Calculated properties

SOGGA gives Sc3Ir2Ga4 in C2/m an electronic density of states near the Fermi level (within about 0.2 eV) of 0.500 states/eV per atom.

DFT (PBEsol) predicts that Ce4S5O3 in P-43m (remark: doubtful) has an electron effective mass of 3.84 mₑ.

r2SCAN meta-GGA predicts that Cd2Zn4STe5 in Cm has an electron effective mass of 0.12 mₑ.

r2SCAN+SOC predicts that Sb substituting for Se in CuGePSe in R3m (1 in 13) has an electronic density of states near the Fermi level (within about 0.4 eV) of 0.209 states/eV per atom.

r2SCAN meta-GGA gives Ru_W in hexagonal WC (1 in 18) a ΔE_sub of 1.24 eV.

r2SCAN meta-GGA predicts that the (11-20) surface of Ta7Mo in R-3m (4.6 Å film) has a surface energy of 2.65 J m-2.

HSE06 hybrid DFT gives a (110)-oriented HfTi4C2N3 surface in I4mm (8.6 Å film) (remark: doubtful: it includes the strain energy of another functional's geometry) a surface energy of 1.46 J m-2.

PET-MAD-S 1.6 (machine-learned potential) predicts that neutral V_Si (site 5 of 5) in GeSi7 in Pmma (32-atom cell, Si-rich) has a defect formation energy of 3.90 eV.

r2SCAN meta-GGA predicts that a (110)-oriented IrGaGe2 surface in Cmcm (3.6 Å film) has a WF of 4.48 eV.

vdW-DF2 predicts that neutral Pd_i in Pd3Bi2S2 in I2_13 (28-atom cell, from the pure elements) (remark: doubtful: it includes the strain energy of another functional's geometry) has a defect formation energy of 1.91 eV.

r2SCAN+D4 gives In_Al (next to 1 N) in Al6C3N2 in R-3m (4.17% In) a computed highest occupied to lowest unoccupied eigenvalue gap of 0.174 eV.

DFT (PBEsol) gives Mg_Ti in Ti2ZnN in P6_3/mmc (1 in 16) a ΔE_sub of 1.75 eV.

r2SCAN+D3(BJ)-ATM predicts that neutral Sb_Sn (next to 11 Ag and 1 Cu) in Ag11CuSn3Sb in Pmm2 (32-atom cell) has an electronic density of states near the Fermi level (within about 0.4 eV) of 0.244 states/eV per atom.

r2SCAN+SOC predicts that Zr15C10N2O3 in P-1 (far pair) has an electronic density of states near the Fermi level (within about 0.4 eV) of 0.285 states/eV per atom.

HSE06 hybrid DFT gives the (11-20) surface of La3GeS2 in P-3m1 (8.5 Å film) a WF of 2.85 eV.

SCAN predicts that Ti_Sn in L12 Pd3Sn (1 in 8) (remark: doubtful: it includes the strain energy of another functional's geometry) has a ΔE_sub of -0.87 eV.

HSEsol gives a (100)-oriented Nb3WMo2 surface in Cmmm (9.0 Å film) (remark: doubtful: the cells may differ in a second way, such as a distortion that only some of them made, so their differences needn't come from the stated change) a WF of 4.63 eV.

HSE06 hybrid DFT gives a (101)-oriented FeIr3Ga2 surface in P4/mmm (5.7 Å film) a magnetization M of 0.72 μB per atom.

DFT (PBEsol) predicts that Fe_V in a sheet of TiV2Se6 (1 in 6) has an a of 3.308 Å, a cell length b of 17.21 Å, a z_max − z_min of the atomic positions of 3.292 Å, an avg. dopant–NN distance (6 neighbors) of 2.418 Å and a relative change in area per atom of -1.437 %.

r2SCAN0 gives neutral S_Te (site 2 of 5) in Cd5ZnSTe5 in P3m1 (36-atom cell) a computed widest band gap in the vicinity of the Fermi level of 1.916 eV and a computed highest occupied to lowest unoccupied eigenvalue gap of 1.916 eV.

DFT (PBEsol) predicts that Ru4IrNi2 in P3m1 has a bulk elastic modulus of 314 GPa.

HSE06 hybrid DFT gives neutral Ta_Mo (site 2 of 3) in TaNb2Mo3 in Pmma (24-atom cell) an electronic density of states near the Fermi level (within about 0.4 eV) of 0.686 states/eV per atom.

r2SCAN+D3(BJ) predicts that Br_S (site 4 of 4) in Ta2WVS8 in P-6m2 (1 in 24) has an electronic density of states near the Fermi level (within about 0.4 eV) of 0.418 states/eV per atom, a spin polarization near the Fermi level of -10.60 % and a highest spin magnetic moment among all atomic sites of 1.014 μ_B.

r2SCAN meta-GGA gives the (100) surface of Zr2Rh2In in P4/mbm (11.2 Å film) a surface energy of 1.78 J m-2.

HSE06 hybrid DFT gives neutral Cu_Ag in AgCu4In in F-43m (24-atom cell) an electronic density of states near the Fermi level (within about 0.4 eV) of 0.283 states/eV per atom.

DFT (PBEsol) gives neutral V_N (next to 4 Hf and 2 Nb) in HfNbN2 in Pbcm (32-atom cell, from the pure elements) a defect formation energy of 3.28 eV.

HSE06 hybrid DFT gives Hf_Zr (site 1 of 2) in Zr3In in I4/mmm (1 in 27) an electronic density of states near the Fermi level (within about 0.4 eV) of 0.692 states/eV per atom.

HSE06 hybrid DFT gives a (10-10)-oriented IrCu3 surface in P6_3/mmc (9.0 Å film) a WF of 4.69 eV.

DFT (PBEsol) predicts that a (11-20)-oriented TiTaNb2C3 surface in R3m (7.8 Å film) has a surface energy of 3.57 J m-2.

AM05 predicts that a (010)-oriented ZrGa2 surface in Cmmm (19.2 Å film) has an electronic density of states near the Fermi level (within about 0.2 eV) of 0.380 states/eV per atom.

DFT (PBEsol) predicts that Sc3NO3 in P21/m has a computed VBM–CBM gap of 1.09 eV.

rVV10 predicts that NbRu2Al in Fm-3m has an electronic density of states near the Fermi level (within about 0.4 eV) of 0.115 states/eV per atom.